Within PBEsol, the (010) surface plane of PtNiGe2 [No. 26] (17.9 Å thick film) is found to have a ⟨d_NN⟩ of 2.392 Å, a film thickness (nucleus to nucleus) of 16.45 Å and a min. internuclear distance of 2.362 Å. Within rev-vdW-DF2, an isolated sheet of Sn3Ge5S3Se5 [No. 6] (layer count 1) is found to have a ⟨d_NN⟩ of 2.559 Å, a separation of the outermost nuclei along the surface normal of 8.405 Å, an a of 3.953 Å and a cell length b of 8.713 Å. Within PBEsol, the (110) surface of Ti2AgZn [P4/mmm] (6.0 Å film) is found to have a ⟨d_NN⟩ of 2.708 Å, a film thickness (nucleus to nucleus) of 4.001 Å and a min. internuclear distance of 2.667 Å. The (110) surface plane of B2 cobalt monoaluminide [No. 221] (10.1 Å thick film) was studied in PBE, where its ⟨d_NN⟩ equals 2.439 Å, its film thickness (nucleus to nucleus) equals 8.270 Å and its min. internuclear distance equals 2.400 Å. The (001) surface of C54 TiSi2 [Fddd] (4.3 Å film) was studied in PBE, where its ⟨d_NN⟩ equals 2.483 Å, its film thickness (nucleus to nucleus) equals 2.228 Å and its min. internuclear distance equals 2.451 Å. The (100) surface plane of BiYO2Te [No. 107] (3.9 Å thick film) was studied in LDA, where its ⟨d_NN⟩ equals 2.288 Å, its film thickness (nucleus to nucleus) equals 3.778 Å and its min. internuclear distance equals 2.060 Å. The (001) surface of HfMoSi [Pnma] (8.1 Å film) was studied in PBEsol, where its ⟨d_NN⟩ equals 2.564 Å, its film thickness (nucleus to nucleus) equals 6.446 Å and its min. internuclear distance equals 2.482 Å. Within PBEsol, the (110) surface plane of CsCl-type MnPd (13.0 Å thick film) (remark: not the ground state) is found to have a ⟨d_NN⟩ of 2.628 Å, a film thickness (nucleus to nucleus) of 10.94 Å and a min. internuclear distance of 2.571 Å. An isolated sheet of GeSb2S2Te2 [No. 160] (layer count 1) was studied in rev-vdW-DF2, where its ⟨d_NN⟩ equals 2.829 Å, its separation of the outermost nuclei along the surface normal equals 10.19 Å and its a equals 4.063 Å. Within PBE+D3(BJ), an isolated sheet of 2H beta-gallium monoselenide (thickness of 3 layers) is found to have a ⟨d_NN⟩ of 2.461 Å, a separation of the outermost nuclei along the surface normal of 20.87 Å and an average spacing between neighboring layers of 8.026 Å. The (001) surface plane of lithium metaniobate (LiNbO3) [No. 15] (19.6 Å thick film) was studied in PBEsol, where its ⟨d_NN⟩ equals 1.901 Å, its film thickness (nucleus to nucleus) equals 20.99 Å and its min. internuclear distance equals 1.747 Å. Within PBEsol, the (100) surface plane of W3GeSi5 [No. 42] (9.1 Å thick film) is found to have a ⟨d_NN⟩ of 2.523 Å, a film thickness (nucleus to nucleus) of 7.319 Å and a min. internuclear distance of 2.489 Å. An isolated sheet of C2AsPTe was studied in PBEsol, where its ⟨d_NN⟩ equals 1.987 Å, its separation of the outermost nuclei along the surface normal equals 6.573 Å, its a equals 3.057 Å, its cell length b equals 5.301 Å, its mean bond length at the As site for 3-fold coordination equals 2.023 Å and its mean bond length at the P site for 3-fold coordination equals 1.866 Å. The (001) surface of Ni [Fm-3m] (8.7 Å film) was studied in PBEsol, where its ⟨d_NN⟩ equals 2.414 Å, its film thickness (nucleus to nucleus) equals 6.828 Å and its min. internuclear distance equals 2.405 Å. The (010) surface plane of CdAs [No. 61] (7.8 Å thick film) was studied in PBEsol, where its ⟨d_NN⟩ equals 2.556 Å, its film thickness (nucleus to nucleus) equals 5.496 Å and its min. internuclear distance equals 2.479 Å. Within PBEsol, the (100) surface plane of HfCoNiSi2 [No. 119] (7.4 Å thick film) is found to have a ⟨d_NN⟩ of 2.298 Å, a film thickness (nucleus to nucleus) of 5.948 Å and a min. internuclear distance of 2.179 Å. Within r2SCAN, the (010) surface plane of Pt3NiSi4 [No. 11] (3.5 Å thick film) is found to have a ⟨d_NN⟩ of 2.289 Å, a film thickness (nucleus to nucleus) of 2.714 Å and a min. internuclear distance of 2.262 Å. The (100) surface plane of LaCuSbO [No. 129] (4.1 Å thick film) was studied in PBE, where its ⟨d_NN⟩ equals 2.397 Å, its film thickness (nucleus to nucleus) equals 3.270 Å and its min. internuclear distance equals 2.292 Å. Within PBEsol, the (111) surface plane of CaF2-type platinum dialuminide (6.8 Å thick film) is found to have a ⟨d_NN⟩ of 2.494 Å, a film thickness (nucleus to nucleus) of 4.578 Å and a min. internuclear distance of 2.487 Å. A sheet of 4H-SnSe2 [P63mc] (1 layer) was studied in PBE+D3(BJ), where its ⟨d_NN⟩ equals 2.728 Å, its separation of the outermost nuclei along the surface normal equals 3.202 Å and its a equals 3.826 Å. Within PBEsol, the (10-10) surface plane of WZ indium monophosphide (3.6 Å thick film) is found to have a ⟨d_NN⟩ of 2.483 Å, a film thickness (nucleus to nucleus) of 1.837 Å and a min. internuclear distance of 2.483 Å. The (010) surface plane of In2GaAlN4 [No. 8] (8.4 Å thick film) was studied in PBE, where its ⟨d_NN⟩ equals 1.952 Å, its film thickness (nucleus to nucleus) equals 7.159 Å and its min. internuclear distance equals 1.815 Å. An isolated sheet of CdP2SnS6 [No. 148] (thickness of 3 layers) was studied in rev-vdW-DF2, where its ⟨d_NN⟩ equals 2.200 Å, its separation of the outermost nuclei along the surface normal equals 16.35 Å and its average spacing between neighboring layers equals 6.455 Å. Within PBE, the (110) surface plane of anatase titanium(IV) oxide (5.4 Å thick film) is found to have a ⟨d_NN⟩ of 1.824 Å, a film thickness (nucleus to nucleus) of 4.398 Å and a min. internuclear distance of 1.796 Å.